Calculated properties

rev-vdW-DF2 predicts that PH* + * → H* + P* on Al-terminated Ni2Al3(10-11), with * a surface site has a TS P···H distance (bond cleavage) of 1.72 Å, a magnitude of the imaginary vibrational wavenumber at the saddle point, slab kept rigid of 354 1/cm, a Bader charge on the adsorbate in the transition state (net) of -1.90 e and a ZPE correction to Ea,fwd of -0.07 eV.